H-covered Si(001)-2×1, reaction H* + H* → H2(g) (recombinative desorption) with one atom from each of two neighbouring top atoms that aren't dimerised (SiH-H and GeH-H), 2.36 nm² cell by ωB97M-V//r2SCAN+rVV10 with a CCSD(T) cluster correction (remark: r2SCAN+rVV10 missed its lab check on barriers; a lower path may exist) -> E$_a$ 2.65 eV, E$_a$,rev (from adsorbed products) 2.59 eV
bare TiN(100) surface, reaction [C5H7O2]* + Ru(EtCp)(dmpd) → dmpd* + [C5H7O2]Ru(EtCp)* (Ru(EtCp)(dmpd) = (2,4-dimethylpentadienyl)(ethylcyclopentadienyl)ruthenium) at a full inhibitor layer of acetylacetone (enol) (bound by Hacac → C5H7O2* + ½ H2; 3.4 per nm²), 1.78 nm² cell by rev-vdW-DF2//r2SCAN+rVV10 (remark: not checked against measurements; from a constrained structure, not a true saddle; its electronic state is in doubt) -> E$_{TS}$ − E$_{IS}$, with the adsorbed state as initial state (IS) 6.77 eV
methylated amorphous SiO$_2$ with 2.8 × 10¹⁴ Si-CH$_3$/cm² and 1.4 × 10¹⁴ OH/cm² (SiOCH model), reaction OH* + Si(nBu)(OH)3 → C4H11O3Si* + H2O (Si(nBu)(OH)3 = butyltrihydroxysilane), 1.45 nm² cell by HSE06-D3(BJ)//r2SCAN+rVV10 (remark: r2SCAN+rVV10 missed its lab check on barriers; one patch of a glass that a learned potential made; the slab may have a lower form) -> E$_{TS}$ − E$_{IS}$, with the adsorbed state as initial state (IS) 1.54 eV, saddle-point energy relative to the isolated reactants 0.31 eV
otherwise H-covered 4H-SiC(11-20), reaction SiH3* → SiH2* + H* (decomposition of an adsorbed fragment; the group's H moves to a surface C atom that is bonded to its site) at two bonded surface atoms (Si-SiH3 and bare C), 1.07 nm² cell by HSE06-D3(BJ)//r2SCAN+rVV10 (remark: r2SCAN+rVV10 missed its lab check on barriers) -> E$_a$ 1.16 eV, ΔE‡_rev 1.85 eV
monoclinic HfO$_2$(001), hydroxylated, with 7.6 bridging OH groups per square nanometre, etch step HF(g) → F (on 1 Hf) + H (on 1 O) (HF splitting its H-F bond, starting over Hf and O), 1.06 nm² cell by r2SCAN+rVV10 (remark: not checked against measurements; no saddle was found) -> ΔE‡ relative to the initial state 0.00 eV
β-Si3N4(0001) with 6.0 NH2 and 6.0 NH per nm², etch step (*N)2(*NH)Si(NH2) + HF(g) → (*N)2(*NH)SiF + NH3(g) (HF replacing NH2, with a neighbouring group of the surface as the proton's relay), 1.50 nm² cell by HSE06-D3(BJ)//r2SCAN+rVV10 (remark: r2SCAN+rVV10 missed its lab check on barriers; a higher saddle may lie on the way; the saddle covers only a later part of the step) -> forward activation barrier starting from the adsorbed reactant 1.67 eV, ΔE$_{TS}$ (relative to the separated reactants) 0.95 eV
amorphous Al$_2$O$_3$ surface with an OH density of 7.2 nm⁻², reaction C2H5O* + H2 → EtOH + H* at a full inhibitor layer of ethanol (bound by EtOH + OH* → C2H5O* + H2O; 5.4 per nm²), 1.11 nm² cell by rev-vdW-DF2//r2SCAN+rVV10 (remark: r2SCAN+rVV10 missed its lab check on layers' densities and losses; one patch of a glass that a learned potential made; the reference surface relaxed to a lower form; the slab has a lower form) -> E$_{TS}$ − E$_{IS}$, with the adsorbed state as initial state (IS) 1.42 eV, saddle-point energy relative to the isolated reactants 1.37 eV, E(adsorbed products) − E(separated reactants) 1.28 eV, net reaction energy with reactants and products at infinite separation 1.94 eV, by-product desorption energy 0.66 eV
clean Si(001)-2×1, strained by +1.5% in its plane, reaction Ge (second layer) + Si (top layer) → Ge (top layer) + Si (second layer) (direct exchange between the top two layers; the two bonded atoms swap places directly, with no adatom or vacancy to help), 2.44 nm² cell by HSE06-D3(BJ)//r2SCAN+rVV10 (remark: not checked against measurements; a bare dimer is flat rather than buckled in some state; a higher saddle may lie on the way; on this stretched face a flat dimer may be lower) -> E$_a$ 1.91 eV, ΔE‡_rev 2.20 eV
amorphous TiO2, reaction Ti-O + H2 → Ti-H + H-O of one molecule with one Ti-O bond, at the bond with the lowest transition state found by PBE0-D3(BJ) on r2SCAN+rVV10 geometries (remark: barely checked against measurements; a learned potential made the glass; probably about 0.2 eV too low, to judge by coupled cluster on molecules; the search is unsure in glasses with a metal; reducing the cations instead may be far more favourable; the attacked bond doesn't fully break; includes the molecule's move from another atom, where it may react more easily) -> ΔE‡ relative to the molecule's lowest minimum beside the bond 0.48 eV
Cl-passivated Ge(110), reaction H2(g) + Cl* → H* + HCl(g) (exchange with a surface group; the two bonds swap partners) at a surface Ge atom, 1.36 nm² cell by r2SCAN+rVV10 (remark: not checked against measurements; a higher saddle may lie on the way; includes the strain of a crowded layer) -> surface reaction barrier from the adsorbed reactant, E$_{act}$ 1.74 eV, energy of the transition state above the separated reactants 1.67 eV, E$_a$,rev (from adsorbed products) 1.69 eV
clean W(110), reaction HfCp(OMe)3 → HfC8H12O3* + H* + H* (in which further bonds part too; HfCp(OMe)3 = (cyclopentadienyl)trimethoxohafnium), 1.13 nm² cell by rev-vdW-DF2//r2SCAN+rVV10 (remark: r2SCAN+rVV10 missed its lab check on barriers) -> E$_{TS}$ − E$_{IS}$, with the adsorbed state as initial state (IS) 0.63 eV, saddle-point energy relative to the isolated reactants -2.67 eV